Calculated properties

| Crystal | Symmetry | Case | Method | Remark | Result |
|---|---|---|---|---|---|
| w-Al0.75Sc0.25N:La with La at 8.33% of cation sites | - | Al32Sc12La4N48 SQS (one configuration), (0001) film strained biaxially by -2%, homogeneous +P to -P or reverse switching through the layered hexagonal structure | r2SCAN+rVV10 | - | average displacement of the anions with respect to the cations 1.217 Å; average dynamical charge per anion along the switching path -2.92 e |
| an isolated pair of neutral O and Re atoms | - | lowest electronic state found, relative to the separate atoms | scalar-relativistic CCSD(T) | not checked against measurements | pair interaction energy at an interatomic distance of 0.2 Å 9373.5 eV; pair interaction energy at an interatomic distance of 0.3 Å 3729.7 eV; pair interaction energy at an interatomic distance of 0.35 Å 2483.9 eV; pair interaction energy at an interatomic distance of 0.4 Å 1707.8 eV; pair interaction energy at an interatomic distance of 0.45 Å 1211.4 eV; pair interaction energy at an interatomic distance of 0.5 Å 879.5 eV |
| cluster of 5 copper atoms on the (100) face of silicon (2×1 reconstruction), with one NH2 and one H coadsorbed on every dimer and all NH2 lined up on one side of the row | - | minimum-energy configuration found, non-reacted with the surface | rev-vdW-DF2 | the same calculation in r2SCAN+rVV10 missed its lab check; an atom lies within the surface; may include a change of the surface itself; includes the cost of raising sunken adatoms to the surface; rests on an intact structure that is metastable against reacting with the surface | energy gain per atom on clustering of isolated adatoms (positive if clustering is favorable) 0.75 eV; ΔE for detaching one adatom to infinite separation on the surface 1.07 eV |
| HfO2 in space group Pca2₁ (No. 29) | - | (011) film, equibiaxial strain -1%, single domain, long axis labelled 1, polarization axis labelled 3 with its sense taken from the fluorite parent | DFT (LDA) | not checked against measurements | elastic tensor component C11 460 GPa; elastic tensor component C22 436 GPa; elastic tensor component C33 411 GPa; elastic tensor component C23 149 GPa; elastic tensor component C13 149 GPa; elastic tensor component C12 190 GPa |
| CHCHCHCHCHCHO* dissociation to CHCHCHCHCHCO* + H* at the (111) surface of rhodium | - | - | rev-vdW-DF2 | not checked against measurements | ΔE of reaction with adsorbates at infinite separation -0.35 eV |
| gas-phase ion-pair formation e⁻ + SiH3(NEt2) → SiH3⁻ + NEt2⁺ (rearranged) + e⁻ | - | - | B2GP-PLYP-D3(BJ)//ωB97X-D3(BJ) | not checked against measurements | reaction threshold energy from thermochemistry at 0 K 7.57 eV |
| Ca5Pt3 | No. 140 | crystal structure from r2SCAN | DFT-r2SCAN | - | average Fermi velocity 4.94 ×10⁵ m/s |
| low-cristobalite SiO2 (101) facet terminated by single silanols at 4.9/nm² | - | Hf atom (in C8H23HfN4; bonded to 4 N, and to 2 O of the surface) of the adsorbed product of the step O-Hf(NEtMe)3* + Me2NNH2 → O-Hf(NEtMe)2(NHNMe2)* + HNEtMe (earlier: Hf(NEtMe)4 binds at O-H and loses NEtMe as HNEtMe), areal coverage of 0.61 per square nanometer | r2SCAN ΔSCF on r2SCAN+rVV10 geometries | not checked against measurements; the product may have lower forms; less sure for a transition metal in a compound | chemical shift of the Hf 4f7/2 binding energy relative to hafnium bonded to 4 nitrogen atoms in gaseous tetrakis(ethylmethylamido)hafnium 0.65 eV; initial-state part of the Hf 4f7/2 shift (relative to Hf bonded to 4 N in gaseous Hf(NEtMe)4) 1.07 eV; final-state (screening) part of the Hf 4f7/2 shift (relative to Hf bonded to 4 N in gaseous Hf(NEtMe)4) -0.42 eV |
| bare NiSi (010) substrate (Pnma axes, b < a, c) | - | surface Si atom (bonded to 4 Ni and Si, and to F of the adsorbate; 0.1 Å above the adsorbate-free surface's top heavy atom; one of 3 alike) beside reacted SF6 (split into F3S (on Ni) and 3 × F (on Si)), areal coverage of 0.89 per square nanometer | RPBE ΔSCF on r2SCAN+rVV10 geometries | its lab check passed, but had no case like this; the thin slab distorts; the surface is metastable, as it has a lower form; other products may be lower | binding energy Eb of the silicon 2p3/2 level with respect to the Fermi energy after calibration to one experimental line 100.10 eV; Si 2p3/2 chemical shift referenced to the substrate's own Si 2p3/2 line 0.43 eV |
| Br adsorbed on clean Ir(111), coverage 11.8 nm⁻² | - | removal of one surface atom as IrBr3(g), lateral cell area of 0.76 nm² | r2SCAN+rVV10 | not checked against measurements; a rebuilt layer, which a real surface needn't reach; an upper bound | removal energy at the easiest site found, with any ligands taken from the surface 3.32 eV |
| gaseous TeOF | - | name: fluorooxotellurium | ωB97M-V//ωB97X-D3(BJ) | - | cation energy change on optimisation from the neutral molecule's geometry -0.11 eV; anion relaxation energy (E_relaxed − E_neutral geometry) -0.17 eV |
| clean W(110) surface | - | full inhibitor layer of (3-aminopropyl)triethoxysilane (bound by APTES → SiC7H18NO2* + C2H5O*), inhibitor coverage 1.3 nm⁻² (molecules), 1.48 nm² cell | r2SCAN+rVV10 | - | mean surface-adsorbate N-W bond length 2.30 Å; mean surface-adsorbate Si-W bond length 2.60 Å; mean surface-adsorbate O-W bond length 2.32 Å; mean surface-adsorbate C-W bond length 2.62 Å; mean Bader charge of the largest adsorbed fragment of a molecule -0.60 e; Δμ per cell vs. the uninhibited surface (positive for positive end outward) 2.06 e Å |
| an O vacancy near the interface of amorphous Al2O3 on ZnO(11-20) | - | 0.5 Å into the ZnO from interface 1, total charge 0, reaction: the O vacancy + H2 → 2 H on its cations | DFT-HSE06 | one path at one site in one model; the H2 is bound to the site; not checked against measurements | EIS relative to neutral site + H2(g) 0.69 eV; transition-state energy, ETS, with the bare neutral site and H2 in the gas phase as the energy zero 1.43 eV; final-state energy on the reaction path, measured from the unreacted neutral site and isolated H2 -0.01 eV |
| beta-N4Si3 | - | point defect C_i, net magnetization 1 μB (q = -1), 0 μB (q = -2), metastable geometry for q = -2 | DFT-r2SCAN | such values missed their lab check | relaxation energy in charge state -1, from the equilibrium geometry of charge state -2 1.65 eV; relaxation energy in charge state -2, from the equilibrium geometry of charge state -1 0.90 eV |
| a-TiO2 with a surface OH coverage of 4.1 per nm² | - | reaction O-H* + Hf(NMe2)4 → O-Hf(NMe2)3* + HNMe2 (Hf(NMe2)4 = tetrakis(dimethylamido)hafnium) at a full inhibitor layer of 3-hexyne (bound by hexyne + H* → C6H11*; 2.7 per nm²), less one molecule per cell,, lateral cell area: 1.46 nm² | r2SCAN+rVV10 | not checked against measurements; one patch of a glass that a learned potential made | ΔEr for forming the adsorbed products from the non-interacting reactants -2.57 eV |
| cubic Al3Sc | Pm-3m | sodium substituting for scandium | optB86b-vdW on r2SCAN geometries | not checked against measurements | Na impurity formation energy, referenced to bulk Na and bulk Sc 2.48 eV |